DFT results

strontium copper phosphide Sr2Cu6P5 [I4/mmm] | DFT (r2SCAN) | λ_ep: 0.39 | share of the total EPC constant due to the three lowest-frequency phonon branches: 35 % | SC transition temperature (Tc): 0.14 K | anisotropic T_c: 0.59 K | T_c^McMillan: 0.18 K | superconducting transition temperature from the Allen–Dynes formula: 0.18 K
antiperovskite La3InN [Pm-3m] | DFT (r2SCAN) | λ_ep: 0.33 | share of the total EPC constant due to the three lowest-frequency phonon branches: 15 % | SC transition temperature (Tc): 0.00 K | anisotropic T_c: 0.00 K | phonon-enhanced Sommerfeld coefficient: 6.9 mJ/(K² mol of formula units) | N(E_F) for both spins: 0.44 per eV per atom
ScNi4Sn [F-43m] | DFT (r2SCAN) | λ_ep: 0.38 | share of the total EPC constant due to the three lowest-frequency phonon branches: 42 % | SC transition temperature (Tc): 0.18 K | anisotropic T_c: 0.28 K | T_c^McMillan: 0.21 K | superconducting transition temperature from the Allen–Dynes formula: 0.21 K
titanium zinc oxide Ti3ZnO [Cmcm] | DFT (r2SCAN) | λ_ep: 0.41 | share of the total EPC constant due to the three lowest-frequency phonon branches: 21 % | SC transition temperature (Tc): 0.56 K | anisotropic T_c: 0.59 K | T_c^McMillan: 0.65 K | superconducting transition temperature from the Allen–Dynes formula: 0.66 K